{"compound": "PrSi", "space_group": "Pnma", "method": "r2SCAN meta-GGA", "states at the Fermi level per eV per atom of its element (Pr 5d)": 0.99, "states at the Fermi level per eV per atom of its element (Si 3p)": 0.20}
{"compound": "NbNiTeSe", "space_group": "Pmna", "method": "r2SCAN+rVV10", "interband ε2 (0.5 eV)": 29, "interband ε2 (0.75 eV)": 13, "interband ε2 (1 eV)": 12, "interband ε2 (1.25 eV)": 13, "interband ε2 (1.5 eV)": 13, "interband ε2 (2 eV)": 15}
{"compound": "Hf2BiSb", "space_group": "P4mm", "method": "r2SCAN meta-GGA", "colour CIELAB (L*)": 74, "colour CIELAB (a*)": 0.00, "colour CIELAB (b*)": 2, "colour CIELAB (C*)": 2}
{"compound": "Sr7SnP6", "space_group": "Ibam", "method": "r2SCAN+rVV10", "electrons per atom (filled shells, Sn 5s)": 1.2, "band centre from the valence band top (filled shells, Sn 5s) [eV]": -8.14, "electrons per atom (filled shells, Sn 5p)": 2.4, "electrons per atom (filled shells, P 3p)": 4.7, "band centre from the valence band top (filled shells, P 3p) [eV]": -1.08}
{"compound": "Sr2H3F", "space_group": "Pmc21", "method": "r2SCAN meta-GGA", "mean Bader charge (Sr) [e]": 1.54, "mean Bader charge (H) [e]": -0.73, "mean Bader charge (F) [e]": -0.88}
{"compound": "AgCu2O4", "space_group": "I41/a", "method": "r2SCAN meta-GGA", "states at the Fermi level [per eV per atom]": 0.44}
{"compound": "RbNaTlF3", "space_group": "P21/m", "method": "r2SCAN meta-GGA", "quadrupole coupling size (Na) [MHz]": 3.30, "highest NQR line (Na) [MHz]": 1.89, "field gradient Vzz (Tl) [×10²¹ V/m²]": -14.8, "field gradient's asymmetry (Tl)": 0.62}
{"compound": "LaTiS3", "space_group": "Pnma", "method": "r2SCAN meta-GGA", "theoretical least direct gap [eV]": 0.19}
{"compound": "NiPd4Pt2", "space_group": "Cmmm", "method": "r2SCAN meta-GGA", "formation energy [eV/atom]": 0.01}
{"compound": "Nd2NCl3", "space_group": "Pbcn", "method": "r2SCAN meta-GGA", "electron mass (along c) [m_e]": 0.77, "electron mass (along a) [m_e]": 0.91, "electron mass (along b) [m_e]": 1.5}
{"compound": "Rb3DyY2Se6", "space_group": "C2/m", "method": "r2SCAN+rVV10", "electron mass (along a) [m_e]": 0.47, "electron mass (along b) [m_e]": 0.47, "electron mass (normal to the ab plane) [m_e]": 0.69}
{"compound": "Rb3La2AcSe6", "space_group": "C2/m", "method": "r2SCAN+rVV10", "electron density of states mass [m_e]": 1.4, "effective density of conduction states at 300 K [per cm³]": 4.2e+19, "distance to the next conduction band [eV]": 0.21, "hole mass [m_e]": 1.3, "hole density of states mass [m_e]": 2.3, "effective density of valence states at 300 K [per cm³]": 8.7e+19}
{"compound": "AcCoRuO6", "space_group": "P312", "method": "r2SCAN+U", "nearest neighbours (Co–O) [Å]": 1.89, "nearest neighbours (Ru–O) [Å]": 1.92, "nearest neighbours (Ac–O) [Å]": 2.51}
{"compound": "La5Al2Ge2", "space_group": "Cmce", "method": "r2SCAN meta-GGA", "quadrupole coupling size (Ge) [MHz]": 18.4, "highest NQR line (Ge) [MHz]": 3.05}
{"compound": "La3TaO7", "space_group": "P-1", "method": "GW (G0W0@r2SCAN)", "theoretical band gap [eV]": 5.73, "expt.": "La3TaO7 (orthorhombic weberite, Cmcm): band gap 4.6 eV"}
{"compound": "TaRuPt2", "space_group": "P4/mmm", "method": "r2SCAN meta-GGA", "volume [Å³/atom]": 15.1}
{"compound": "Na2HfGe2O7", "space_group": "P-1", "method": "r2SCAN meta-GGA", "formation energy [eV/atom]": -2.40}
{"compound": "SrBiO3", "space_group": "R-3", "method": "r2SCAN shifted to the HSE06 gap", "theoretical onset above band gap [eV]": 0.77, "onset of direct absorption at 10 per μm [eV]": 2.10, "direct absorption at 589 nm [per μm]": 13, "efficiency of an ideal solar cell 0.5 μm thick by direct absorption [%]": 11.7}
{"compound": "Ni2Pd3", "space_group": "C2/c", "method": "r2SCAN meta-GGA", "electrons per atom (filled shells, Ni 3d)": 8.7, "band centre from the Fermi level (filled shells, Ni 3d) [eV]": -2.06, "electrons per atom (filled shells, Pd 4d)": 9.3, "band centre from the Fermi level (filled shells, Pd 4d) [eV]": -3.01}
{"compound": "CaCoTeO6", "space_group": "Cc", "method": "r2SCAN+U", "effective density of valence states at 300 K [per cm³]": 3.3e+20, "distance to the next valence band of its spin [eV]": 0.03, "distance to the valence top of the other spin [eV]": 0.14}
{"compound": "Rb2U3WO12", "space_group": "C2/m", "method": "r2SCAN+U shifted to the HSE06 gap", "onset of direct absorption at 1 per μm [eV]": 2.91, "theoretical onset above band gap [eV]": 0.01, "onset of direct absorption at 10 per μm [eV]": 4.52, "direct absorption at 589 nm [per μm]": 0.00, "efficiency of an ideal solar cell 0.5 μm thick by direct absorption [%]": 0.8}
{"compound": "TlHg2MnCl8", "space_group": "P-1", "method": "r2SCAN+U+rVV10", "mean Bader charge (Tl) [e]": 0.80, "mean Bader charge (Hg) [e]": 0.92, "mean Bader charge (Mn) [e]": 1.60, "mean Bader charge (Cl) [e]": -0.53}
{"compound": "LaAlGeO5", "space_group": "C2/c", "method": "r2SCAN meta-GGA", "nearest neighbours (Ge–O) [Å]": 1.75, "nearest neighbours (Al–O) [Å]": 1.82, "nearest neighbours (La–O) [Å]": 2.34}
{"compound": "C10H14O4", "space_group": "C2", "method": "r2SCAN+rVV10 shifted to the HSE06 gap", "onset of direct absorption at 1 per μm [eV]": 7.72, "theoretical onset above band gap [eV]": 0.14, "onset of direct absorption at 10 per μm [eV]": 8.53, "direct absorption at 589 nm [per μm]": 0.00, "efficiency of an ideal solar cell 0.5 μm thick by direct absorption [%]": 0.0}